Calculated properties

formula	system	functional	remark	¹⁷O quadrupolar coupling constant C_Q [MHz]
InGaZnO4 (amorphous, quench rate = 3 K/ps)	O atom (bonded to 2 In, 1 Ga and 1 Zn; 2.78 Å from the defect) at interstitial H (charge -1; as a hydroxyl; nearest metals In at 2.3 Å, Ga at 2.5 Å, In at 2.5 Å, Ga at 2.8 Å and Zn at 3.0 Å)	LAK on r²SCAN geometries	such values missed their lab check; a learned potential made the glass; metals trap two of the electrons, and in HSE06 such forms are almost never as stable as charge +1	-1.67